Calculated properties

With RPBE ΔSCF on r²SCAN+rVV10 geometries, we obtain for a surface Pt atom (bonded to H and 9 Pt, and to Si of the adsorbate; 0.2 Å above the adsorbate-free surface's top heavy atom) beside reacted SiH2I2 (split into SiH (on Pt), H (on Pt) and 2 × I (on Pt)) on uncovered (111) face of platinum (θ = 0.94 nm⁻²) (remark: its lab check passed, but had no case like this; other products may be lower) a Pt 4f7/2 core-level binding energy (CLBE, Fermi-level reference, aligned to one measured peak) of 71.64 eV and a platinum 4f7/2 core-electron binding energy shift (ΔCEBE) from the same level in the substrate of 0.58 eV. With r²SCAN-D4/SMD//B3LYP-D4, we obtain for H<sub>3</sub>O⁺-promoted hydrolysis in water of the Ga-O bond in Ga(OH)<sub>2</sub>(H<sub>2</sub>O)-OSi(OH)<sub>3</sub>, a cluster model of gallium silicate (explicit solvation by 3 extra waters, 1 molar etchant, hydrolytic mechanism) (remark: this method missed its lab check; includes the metal's uptake of water; the metal may hold too few waters; forms with a further bridge, which can be much lower, were left out) a Gibbs free energy of association of the separated reactants into the reactant complex at 25 °C of -15.9 kJ mol⁻¹ and a relative free energy of the product complex (PC) at 25 °C, with the sum of the isolated reactants set to zero of -4.2 kJ mol⁻¹. Calculations on an ordered monolayer of C6H6O (R-OH → RO* + ½ H2, R = phenyl) on pristine (110) face of RuAl (3.99 molecules/nm², 2 per cell) with BEEF-vdW on rev-vdW-DF2 geometries (remark: this kind of calculation missed its lab check; r2SCAN+rVV10's magnetism here may be an artefact; such changes were mostly too negative) yield a work function shift ΔΦ on coating of -1.17 eV. Calculations on the band of the antisymmetric N-C stretch of CH3 bonded to N (one mode per cell) at the reacting site after the step N-H* + Mo(NtBu)2(NMe2)2 → N-Mo(NtBu)2(NMe2)* + HNMe2 on β-Si<sub>3</sub>N<sub>4</sub>(0001) with 6.0 NH<sub>2</sub>/nm² and 6.0 NH/nm² (1.5 nm² surface cell) with r²SCAN+rVV10 (remark: the product may have lower forms) yield a d<sub>avg</sub> of the bonds involved in the stretching mode of 1.449 angstrom, a bond-projected interatomic force constant in Cartesian coordinates of 20.0 eV/Å² and a share of the assigned vibration in the band of 76 %. Calculations on a Ga atom (bonded to 4 O; 2.97 Å from the defect) at interstitial H (charge -1; as H on metal; nearest metals Ga at 1.6 Å, Zn at 1.9 Å, Ga at 3.0 Å, Ga at 3.2 Å and Ga at 3.2 Å) in Ga-Zn-O in the amorphous phase (Ga:Zn at. ratio 5:1) with r2SCAN meta-GGA (remark: not checked against measurements; a learned potential made the glass; usually not the lowest form at this charge; without the cell's charged background, about 0.2 eV higher per unit of positive charge; with the core hole its sign may differ) yield a ΔE<sub>B</sub>(Ga 1s, initial state) with respect to the pristine-film Ga average of -0.21 eV and an initial-state Ga 1s core-level binding energy shift relative to the same atom in the defect-free structure of -0.11 eV. With DD-r²SCAN, we obtain for Ge on Zr's site next to Ti on Zr's site in monoclinic ZrO2 (space group P21/c) (in its lowest form at each charge) (remark: not checked against measurements) a relaxation volume at charge -2, Fermi level at the top of the valence band of 7.0 Å3, a ΔV<sub>rel</sub> (q = -2, E<sub>F</sub> = E<sub>C</sub>) of 6.4 Å3, a linear strain dependence of the formation energy under in-plane biaxial tension on (001), defect charge -2, Fermi level pinned at the valence band edge of -54 meV/% and a strain derivative of the defect formation energy under uniaxial tension along [100], charge state -2, Fermi level at the VBM of -125 meV/%. With PBEsol on r²SCAN geometries, we obtain for an extra Y atom in amorphous Hf41Si11N48 (relaxed from the largest voids, mean over sites) (remark: not checked against measurements; a learned potential made the glass) a heat of solution relative to bulk Y of -0.59 eV. With r2SCAN meta-GGA, we obtain for interstitial Pd (Pd<sub>i</sub>) diffusion in magnesium oxide (MgO) (space group Fm-3m) (path: the lowest for long-range travel, charge 0) (remark: not checked against measurements) an E<sub>m</sub>(ΔV/V<sub>0</sub> = -1.5%, hydrostatic strain) of 0.384 eV, an E<sub>m</sub>(ΔV/V<sub>0</sub> = +1.5%, hydrostatic strain) of 0.367 eV, a diffusion barrier with -2% equibiaxial strain applied in the (001) plane (most favourable orientation) of 0.355 eV, a diffusion barrier with +2% equibiaxial strain applied in the (001) plane (most favourable orientation) of 0.560 eV, a migration energy at -1% strain under uniaxial stress along [110], most favorable orientation of 0.365 eV and a migration energy at +1% strain under uniaxial stress along [110], most favorable orientation of 0.488 eV. With RPBE on rescaled rev-vdW-DF2 geometries, we obtain for interstitial N just below the surface of Mo/Si-terminated tetragonal MoSi<sub>2</sub>(110) (adsorbate density 9.3 N nm⁻² (5/cell), lowest-energy subsurface position of the weakest-bound atom for depths down to 2.15 Å, remaining adsorbates on the surface) (remark: the same calculation in rev-vdW-DF2 missed its lab check on pure metals; the layer reconstructs the surface, and other reconstructions may be lower; a whole plane shifted sideways, so it may depend on the slab's size; reference state: metastable, as a structure with another adatom moved lies lower) a ΔE vs. N(ads) of -0.60 eV. With r2SCAN meta-GGA, we obtain for the (Zr<sub>Si</sub> + F<sub>i</sub>) complex in alpha-quartz silica (space group P3<sub>2</sub>21) (ground-state configuration in each charge state) (remark: the supercell may bias an open shell's anisotropy; not checked against measurements) an algebraically smallest eigenvalue of P<sub>ij</sub>, the elastic dipole tensor, in the 0 charge state (positive if the crystal expands) of 1.0 eV, an intermediate principal elastic dipole component, charge 0 (sign convention: positive = expansive) of 8.9 eV and an elastic dipole tensor, max. principal value (q = 0, > 0 for expansion) of 11.7 eV. Calculations on an O atom (bonded to 1 In and 3 Zn; 3.07 Å from the defect) at an O vacancy with one H 3.0 Å away (charge -1; as H on metal; the missing O was bonded to 1 In and 3 Zn; the metals nearest to the vacant site are Zn at 1.4 Å, Zn at 1.5 Å, In at 2.1 Å, Zn at 2.5 Å and Zn at 3.2 Å) in amorphous In-Zn oxide (In:Zn = 1:3) with LAK on r²SCAN geometries (remark: such values missed their lab check; a learned potential made the glass; it may ionize in a larger cell; metals trap two of the electrons, and in HSE06 such forms are almost never as stable as charge +1) yield a ¹⁷O quadrupole coupling C_Q (eQV_zz/h) of -1.28 MHz. Calculations on the reaction CoCp(CO)2(g) + 2 Al(C2H5)3(g) → CoAl(s) + AlCp(g) + 4 C2H4(g) + 2 C2H6(g) + 2 CO(g) + H2(g) with ωB97M(2) with measured sublimation enthalpies and rev-vdW-DF2's formation energy of the solid (remark: the same calculation in ωB97M-V missed its lab check) yield a ΔH_298K for the reaction of 4.35 eV. With r2SCAN meta-GGA, we obtain for vacancy-mediated migration of Y in tungsten (W) (space group Im-3m) (substitutional on the W site, paired with V_W) a net atomic charge of Y from Bader analysis, lowest-energy state of 1.36 e, a magnetic moment of Y in the lowest-energy state of 0 Bohr magnetons, a relaxation volume in the lowest-energy state of 2.2 Å3 and a minimum Y-W distance in the ground state of 2.77 angstrom. With r²SCAN+rVV10, we obtain for a short-circuited ZrB<sub>2</sub>(0001)/Al<sub>0.75</sub>Y<sub>0.25</sub>N(0001)/ZrB<sub>2</sub>(0001) capacitor with a wurtzite film and Zr-terminated electrodes (8 cation planes, zigzag-chain ordered alloy of the minority cation, AlB<sub>2</sub>-type ZrB<sub>2</sub> clamped to the film's in-plane lattice parameter, abrupt single-domain supercell, planes numbered from the interface facing the tail of P) (remark: not checked against measurements; the electrode is strained by up to 5.6%) a local density of states at the Fermi energy in cation plane 7 of 0.011 per eV per cation and a local density of states at the Fermi energy in cation plane 8 of 0.098 per eV per cation. Calculations on an In atom (with a share of the trapped electrons; neighbours O at 2.16, 2.20, 2.25 and 2.29 Å; nearest metal Ga at 2.70 Å; 5.56 Å from the defect) at an O vacancy holding one H (charge -1; as H on metal; the missing O was bonded to 2 In, 1 Ga and 1 Zn; nearest metals In at 2.0 Å, In at 2.2 Å, Zn at 2.5 Å, Ga at 3.0 Å and Zn at 3.1 Å) in non-crystalline In–Ga–Zn oxide with [In]:[Ga]:[Zn] = 2:1:3 with HSE06 ΔSCF on r²SCAN geometries (remark: not checked against measurements; a learned potential made the glass; metals trap two of the electrons, and in HSE06 such forms are almost never as stable as charge +1; without the cell's charged background, about 0.2 eV higher per unit of positive charge) yield a ΔBE(In 3d) relative to the In mean in the defect-free film of -0.40 eV. With RPBE//rev-vdW-DF2, we obtain for the reaction Pt(CH3)2(cod)(g) → Pt(s) + 11/2 C(s) + 9/2 CH4(g) (cod: 1,5-cyclooctadiene) (remark: this method missed its lab check, putting depositions too far uphill) an electronic energy change of the reaction, ΔE of -4.20 eV, a reaction Gibbs energy at 200 °C with all gaseous species at partial pressures of 1 bar of -6.66 eV, a reaction Gibbs energy at 300 °C with all gaseous species at partial pressures of 1 bar of -7.12 eV and a reaction Gibbs energy at 400 °C with all gaseous species at partial pressures of 1 bar of -7.56 eV. Calculations on the reaction O-H* + Sn(NMe2)4 → O-Sn(NMe2)3* + HNMe2 (first ligand exchange) on wurtzite ZnO(10-10) with a hydroxylated surface: terminal OH 3.0 nm⁻², bridging OH 3.0 nm⁻², H<sub>2</sub>O 3.0 nm⁻² (1.34 nm² supercell) with rev-vdW-DF2//r²SCAN+rVV10 (remark: r2SCAN+rVV10 missed its lab check on barriers; a barrierless path may exist) yield an E<sub>a</sub> from the adsorbed state of 0.00 eV, a saddle-point energy relative to the separated reactants of -1.03 eV, a reverse activation energy from the adsorbed products of 0.10 eV and an overall kinetic barrier for reaction and desorption (largest cumulative climb between any state and a later one) of 0.31 eV. With r²SCAN molecular dynamics, we obtain for the recoil ejection of MoN from the surface of surface obtained by adding 1.2 N atoms per nm² to bare Mo(110) (outward-normal kick to the whole MoN group incl. shared ligands, 10 Mo-Mo and 3 N-Mo bonds to the surface, Mo 1.10 Å below the highest atom, 0.84 nm² cell, 0 K, single trajectory at 9.319 eV recoil, departing fragment = kicked atoms plus ligands still attached, minus any that broke away) a KE_⊥ of the departing fragment at 14.29 fs of 7.00 eV, a KE_⊥ of the departing fragment at 28.73 fs of 4.52 eV, a KE_⊥ of the departing fragment at 46.93 fs of 4.80 eV, a KE_⊥ of the departing fragment at 63.65 fs of 4.86 eV, a KE_⊥ of the departing fragment at 83.3 fs of 2.80 eV and a KE_⊥ of the departing fragment at 114.18 fs of 0.88 eV. Calculations on an O atom (bonded to 3 In and 1 Zn; 2.68 Å from the defect) at an O vacancy with one H 2.5 Å away (charge -1; as H on metal; the missing O was bonded to 3 In and 1 Ga; the metals nearest to the vacant site are Ga at 1.6 Å, In at 2.1 Å, In at 2.2 Å, In at 2.4 Å and In at 3.6 Å) in non-crystalline In–Ga–Zn oxide with [In]:[Ga]:[Zn] = 10:1:1 with LAK on r²SCAN geometries (remark: such values missed their lab check; a learned potential made the glass; the structure isn't a minimum in HSE06; metals trap two of the electrons, and in HSE06 such forms are almost never as stable as charge +1) yield a ¹⁷O quadrupole coupling C_Q (eQV_zz/h) of 1.14 MHz. With HSE06 on r²SCAN geometries, we obtain for an H atom (neighbours In at 1.77 Å (which has 4 O), Zn at 1.97 Å (4 O), In at 2.36 Å (4 O); nearest O at 2.45 and 2.62 Å) at an O vacancy with one H 2.2 Å away (charge -1; as H on metal; the missing O was bonded to 3 In and 1 Ga; the metals nearest to the vacant site are Ga at 1.6 Å, In at 2.2 Å, In at 2.5 Å, In at 2.5 Å and Ga at 3.4 Å) in non-crystalline In–Ga–Zn oxide with [In]:[Ga]:[Zn] = 2:1:2 (remark: such values missed their lab check, which had only other elements; a learned potential made the glass; it may ionize in a larger cell; metals trap two of the electrons, and in HSE06 such forms are almost never as stable as charge +1) a nuclear quadrupole coupling constant C_Q of ²H of 0.053 MHz and a quadrupolar asymmetry parameter η<sub>Q</sub> of 0.41. With HSE06 hybrid DFT, we obtain for the (Ca<sub>Hf</sub> + Va<sub>O</sub>) complex in monoclinic hafnium oxide (oxygen site having 3 hafnium neighbours, mean distance 2.08 Å, excess of spin-up over spin-down worth 0 μB at charge +2 and 1 μB at charge +1, charge +2 relaxed to a metastable form) (remark: may be a broken-symmetry spin state; one charge is never the lowest (negative U); such values missed their lab check) an effective phonon energy at charge +2, +2/+1 configuration coordinate of 25 meV, a relaxation energy in charge state +1, from the equilibrium geometry of charge state +2 of 1.28 eV, a Huang-Rhys parameter for charge state +1, from the relaxed geometry of charge state +2 of 38, an effective phonon energy at charge +1, +2/+1 configuration coordinate of 28 meV and a full width at half maximum of the emission band at 0 K for electron capture at charge +2 of 0.54 eV. Calculations on HCHO* decomposition to HCO* and H* on the (0001) face of ruthenium carrying 2.5 acetylacetonate groups per square nanometer (1.59 nm² cell, acac: acetylacetonate) with harmonic transition-state theory on r²SCAN+rVV10//rev-vdW-DF2 (remark: the same calculation in rev-vdW-DF2 missed its lab check on clean surfaces' barriers) yield a lg(k<sub>fwd</sub>/s⁻¹) at 200 °C of 9.5, a lg(k<sub>fwd</sub>/s⁻¹) at 300 °C of 10.2 and a lg(k<sub>fwd</sub>/s⁻¹) at 400 °C of 10.7. With r2SCAN meta-GGA, we obtain for an O atom (bonded to 2 In, 1 Ga and 1 Zn at 1.87 to 2.21 Å) in non-crystalline In–Ga–Zn oxide with [In]:[Ga]:[Zn] = 3:2:1 (defect-free, melt-quenched sample 3) (remark: such values missed their lab check; a learned potential made the glass; the sign means little, as η is near 1) a ¹⁷O quadrupole coupling C_Q (eQV_zz/h) of -2.83 MHz and a quadrupolar asymmetry parameter η<sub>Q</sub> of 0.98. Calculations on interstitial O near the interface of amorphous HfO2 on amorphous InGaZnO4 (3.2 Å into the amorphous HfO2 from interface 2, bonded to 1 Hf + 1 O at charge +2, bonded to 1 Ga + 2 In + 1 Zn at charge -2) with HSE06 hybrid DFT (remark: one site in one model; the defect moves or rebonds away from this site; its depth differs with its charge; this method missed its lab check) yield a defect effective U parameter centered on charge state 0 of 2.21 eV. With rev-vdW-DF2, we obtain for the fragmentation of surface-bound Zr(CH<sub>3</sub>O)(CH<sub>3</sub>) into Zr(CH<sub>3</sub>) and CH<sub>3</sub>O adsorbates on ZrSi<sub>2</sub>(021) (Si as the terminating layer, unit cell edges c < a < b) (remark: this method puts whole depositions too far uphill) a reaction energy for separately adsorbed reactants and products of 0.15 eV. Calculations on a single Ti adatom on monolayer WS<sub>2</sub> under 3% of biaxial tension with r²SCAN+rVV10 (remark: may depend on the cell and k-mesh) yield an adatom–S bond length (shortest) at the lowest-barrier diffusion transition state of 2.36 angstrom, an elevation above the unadsorbed surface's outermost atom at the activated state of the easiest hop of 1.55 angstrom, a Bader charge at the transition state of the lowest-barrier hop of 1.03 e and a magnitude of the Hirshfeld atomic spin population N↑ − N↓ of the adatom at the easiest hop's saddle point of 2.42 Bohr magnetons. With RPBE-D3//r²SCAN+rVV10, we obtain for AlEt3 adsorbed on hydroxylated bixbyite In2O3(111), with 3.4 bridging OH per nm² (coverage 0.56 per nm², reacted: split into AlC4H10 (on O) and C2H5 (on O), 1 Al-C bond opened) (remark: not checked against measurements; electrons probably enter the slab's conduction band, so it's sensitive to the cell and method; counts from the monomer, though the vapour can be largely dimers; other products may be lower) a reactive chemisorption energy, gas-phase reference (negative = exothermic) of -2.84 eV. With PBEsol on r²SCAN+rVV10 geometries, we obtain for (001)-oriented polar orthorhombic Hf<sub>0.5</sub>Zr<sub>0.5</sub>O<sub>2</sub> (space group Pca2_1) between short-circuited oxygen-terminated IrO<sub>2</sub>(100) electrodes (8 cation planes thick, ordered alloy, rutile IrO2 strained to fit the film, abrupt single-domain model, polarization counted from cubic fluorite, with 1/2 N added for each outermost cation at its top interface, at the bottom electrode) (remark: the same calculation in r2SCAN+rVV10 missed its lab check; an electrode reconstructed; includes any change in the interface's bonding) a switching-induced shift of the electron injection barrier (P away from minus toward the electrode) of 1.80 eV. Calculations on the (Si<sub>Hf</sub> + W<sub>Hf</sub>) complex in ordered Hf<sub>0.5</sub>Zr<sub>0.5</sub>O<sub>2</sub> (space group Pc) (alloy with ordered site occupancies, energetically preferred defect structure taken separately for each charge) with HSE06 hybrid DFT (remark: not checked against measurements) yield a trap level E<sub>t</sub> − E<sub>v</sub> (+2/+1) of 3.29 eV. With PBEsol on r²SCAN geometries, we obtain for an extra In atom in amorphous Ta40W35Si25 (relaxed from the largest voids, mean over sites) (remark: not checked against measurements; a learned potential made the glass; an estimate, as the glass settled further at some sites) a heat of solution relative to bulk In of 2.00 eV. Calculations on a Ga atom (bonded to 4 O; 1.45 Å from the defect) at an O vacancy (charge +2; the missing O was bonded to 3 Ga; nearest metals Ga at 1.4 Å, Ga at 2.0 Å, Ga at 2.3 Å, Ga at 2.7 Å and Ga at 3.3 Å) in a-Ga<sub>2</sub>O<sub>3</sub> with r2SCAN meta-GGA (remark: such values missed their lab check; a learned potential made the glass) yield a ⁷¹Ga quadrupole coupling constant (C_Q) of -16.3 MHz and a quadrupolar asymmetry parameter η<sub>Q</sub> of 0.50. Calculations on an In atom (with a share of the trapped electrons; neighbours O at 2.12, 2.20 and 2.26 Å; nearest metal Ga at 2.88 Å; 1.81 Å from the defect) at an O vacancy (charge 0; the missing O was bonded to 2 In and 2 Ga; nearest metals In at 1.8 Å, Ga at 1.8 Å, In at 2.1 Å, Ga at 2.3 Å and Ga at 3.7 Å) in In-Ga-O in the amorphous phase (In:Ga at. ratio 2:1) with r2SCAN meta-GGA (remark: such values missed their lab check, which had only other elements; a learned potential made the glass) yield a ¹¹⁵In quadrupolar coupling constant C_Q of -339 MHz and a quadrupolar asymmetry parameter η<sub>Q</sub> of 0.78.